formula & space group & case & method & remark & result \\
\hline
m-HfO$_{2}$ & - & Nb$_{\mathrm{Hf}}$–In$_{\mathrm{Hf}}$ pair, charge +1, spin 1/2, about C1 symmetry, nucleus: O with 3 Hf at 2.04 to 2.19 Å, 2.71 Å from the atom with the most spin & DD-PBE0 on HSE06 geometries & the sign means little, as η is near 1 & electric quadrupole interaction constant eQV_zz/h of O-17 -1.55 MHz \\
ZrHfO$_{4}$ & Pc & O$_{\mathrm{i}}$–Si$_{\mathrm{Hf}}$ pair, polar orthorhombic phase, Hf and Zr in alternate (001) planes, charge -1, spin 1/2, about C1 symmetry, nucleus: O with 1 Si at 1.75 Å, 1 O at 1.98 Å and 2 Zr at 2.14 to 2.29 Å, part of the defect and with the most spin & r2SCAN on HSE06 geometries & this charge is never the stable one; the sign means little, as η is near 1 & electric quadrupole interaction constant eQV_zz/h of O-17 -5.28 MHz \\
α-quartz SiO2 & P3221 & Hf on Si's site next to N on O's site, charge +2, spin 1/2, about C1 symmetry, nucleus: O with 2 Si at 1.58 to 1.61 Å, 3.46 Å from the atom with the most spin & r2SCAN on HSE06 geometries & - & electric quadrupole interaction constant eQV_zz/h of O-17 -4.92 MHz; spin-up minus spin-down electron count in the atom's Voronoi cell 0.016 electrons \\
rutile TiO2 & P42/mnm & Pd on Ti's site, charge -1, spin 1/2, about D2h symmetry, nucleus: O with 3 Ti at 1.94 to 1.96 Å, 4.56 Å from the atom with the most spin, mean of 2 alike & r2SCAN on HSE06 geometries & - & electric quadrupole interaction constant eQV_zz/h of O-17 1.15 MHz; spin-up minus spin-down electron count in the atom's Voronoi cell 0.006 electrons \\
α-Al2O3 & R-3c & Tc on Al's site, charge +3, spin 1/2, about C1 symmetry, nucleus: O with 1 Tc at 1.85 Å and 3 Al at 1.93 to 2.13 Å, 1.85 Å from the atom with the most spin & HSE & the sign means little, as η is near 1 & electric quadrupole interaction constant eQV_zz/h of O-17 3.42 MHz; asymmetry parameter of the electric-field-gradient (EFG) tensor 0.92 \\
monoclinic Ga$_{2}$O$_{3}$ & - & Zr$_{\mathrm{Ga}}$–Be$_{\mathrm{Ga}}$ pair, charge +1, spin 1/2, on the Ga site with 4 O at a mean 1.84 Å and the Ga site with 6 O at a mean 2.00 Å, about C1 symmetry, nucleus: O with 1 Be at 1.87 Å and 2 Ga at 2.11 Å, with the most spin & r2SCAN on HSE06 geometries & - & electric quadrupole interaction constant eQV_zz/h of O-17 -12.7 MHz; spin-up minus spin-down electron count in the atom's Voronoi cell 0.838 electrons \\
monoclinic ZrO$_{2}$ & - & Co$_{\mathrm{Zr}}$, charge -1, spin 2, about C1 symmetry, nucleus: O with 3 Zr at 2.12 to 2.25 Å and 1 Co at 2.30 Å, 2.3 Å from the atom with the most spin & r2SCAN on HSE06 geometries & - & electric quadrupole interaction constant eQV_zz/h of O-17 -1.06 MHz; spin-up minus spin-down electron count in the atom's Voronoi cell 0.058 electrons \\
periclase (MgO) & - & Zr$_{\mathrm{Mg}}$, charge +1, spin 1/2, about D4h symmetry, nucleus: O with 1 Zr at 2.10 Å and 5 Mg at 2.13 to 2.17 Å, 2.1 Å from the atom with the most spin, mean of 2 alike & r2SCAN on HSE06 geometries & - & electric quadrupole interaction constant eQV_zz/h of O-17 1.08 MHz; spin-up minus spin-down electron count in the atom's Voronoi cell 0.002 electrons \\
C-type Y$_{2}$O$_{3}$ & - & Va$_{\mathrm{O}}$–F$_{\mathrm{O}}$ pair, charge 0, spin 1/2, about C1 symmetry, nucleus: O with 4 Y at 2.21 to 2.29 Å, 4.4 Å from the atom with the most spin & PBEsol on HSE06 geometries & the sign means little, as η is near 1 & electric quadrupole interaction constant eQV_zz/h of O-17 1.06 MHz \\
rutile SnO$_{2}$ & P4$_{2}$/mnm & N$_{\mathrm{O}}$–Al$_{\mathrm{Sn}}$ pair, charge -1, spin 1/2, about C2v symmetry, nucleus: O with 3 Sn at 2.04 to 2.09 Å, 2.74 Å from the atom with the most spin & r2SCAN on HSE06 geometries & - & electric quadrupole interaction constant eQV_zz/h of O-17 5.95 MHz; spin-up minus spin-down electron count in the atom's Voronoi cell -0.001 electrons \\
hexagonal La$_{2}$O$_{3}$ & P$\bar{3}$m1 & Cr$_{\mathrm{La}}$, charge 0, spin 3/2, about Cs symmetry, nucleus: O with 1 Cr at 1.93 Å and 3 La at 2.46 to 2.56 Å, 1.93 Å from the atom with the most spin, mean of 2 alike & r2SCAN on HSE06 geometries & - & electric quadrupole interaction constant eQV_zz/h of O-17 -2.56 MHz; spin-up minus spin-down electron count in the atom's Voronoi cell 0.058 electrons \\
bixbyite In$_{2}$O$_{3}$ & - & Mo$_{\mathrm{In}}$–Ga$_{\mathrm{In}}$ pair, charge +1, spin 1, on the In site with 6 O at a mean 2.18 Å and the In site with 6 O at a mean 2.19 Å, about C1 symmetry, nucleus: O with 1 Mo at 2.00 Å, 1 Ga at 2.24 Å and 2 In at 2.24 to 2.27 Å, 2.0 Å from the atom with the most spin & DD-PBE0 on HSE06 geometries & the sign means little, as η is near 1 & electric quadrupole interaction constant eQV_zz/h of O-17 2.62 MHz \\
alpha-quartz GeO2 & P3121 & Al on Ge's site next to P on Ge's site, charge +1, spin 1/2, about C1 symmetry, nucleus: O with 1 Ge at 1.83 Å and 1 Al at 1.85 Å, with the most spin & r2SCAN on HSE06 geometries & HSE06, which gave the structure, may spread the hole too far & electric quadrupole interaction constant eQV_zz/h of O-17 -9.36 MHz; spin-up minus spin-down electron count in the atom's Voronoi cell 0.670 electrons \\